DFT results

Within r²SCAN, Ca2AgZn16 in R3m is found to have an average net Bader charge per Ca atom of 1.36 e, an average net Bader charge per Ag atom of -0.41 e and an average net Bader charge per Zn atom of -0.14 e.
PtLaP in I4_1md was studied in r²SCAN, where its average net Bader charge per La atom equals 1.68 e, its average net Bader charge per Pt atom equals -0.96 e and its average net Bader charge per P atom equals -0.72 e.
SnSeS in P6_3mc was studied in r²SCAN+rVV10, where its average net Bader charge per Sn atom equals 1.53 e, its average net Bader charge per Se atom equals -0.68 e and its average net Bader charge per S atom equals -0.84 e.
Within r²SCAN, Ni5AuZn4 in P4/mmm is found to have an average net Bader charge per Ni atom of -0.12 e, an average net Bader charge per Au atom of -0.37 e and an average net Bader charge per Zn atom of 0.24 e.
Within r²SCAN, CrThO10I2 in P2_12_12_1 is found to have an average net Bader charge per Cr atom of 2.20 e, an average net Bader charge per Th atom of 2.97 e, an average net Bader charge per I atom of 2.76 e and an average net Bader charge per O atom of -1.07 e.
Within r²SCAN, La4Ag3Zn2 in P-3m1 is found to have an average net Bader charge per La atom of 1.17 e, an average net Bader charge per Ag atom of -0.94 e and an average net Bader charge per Zn atom of -0.93 e.
Bi2Zr7 in P-62m was studied in r²SCAN, where its average net Bader charge per Zr atom equals 0.48 e and its average net Bader charge per Bi atom equals -1.69 e.
Within r²SCAN, ω-Nb is found to have an average net Bader charge per Nb atom of 0.00 e.
Within r²SCAN, Pt3PdY2Ge4 in P-4m2 is found to have an average net Bader charge per Y atom of 1.82 e, an average net Bader charge per Pd atom of -0.58 e, an average net Bader charge per Pt atom of -1.33 e and an average net Bader charge per Ge atom of 0.24 e.
Ba2Ag5In4 in Fmmm was studied in r²SCAN, where its average net Bader charge per Ba atom equals 1.26 e, its average net Bader charge per Ag atom equals -0.47 e and its average net Bader charge per In atom equals -0.04 e.
Within r²SCAN, Au2SrO4 in I4_1/a is found to have an average net Bader charge per Sr atom of 1.66 e, an average net Bader charge per Au atom of 1.14 e and an average net Bader charge per O atom of -0.99 e.
Within r²SCAN+U, PuRbCs2Br6 in P2_1/c is found to have an average net Bader charge per Cs atom of 0.87 e, an average net Bader charge per Rb atom of 0.85 e, an average net Bader charge per Pu atom of 1.96 e and an average net Bader charge per Br atom of -0.76 e.